First-principles data

L12 MnNi3 in Pm-3m, neutral N interstitial, 32-atom cell by PBE → largest atomic spin magnetic moment 3.345 μ_B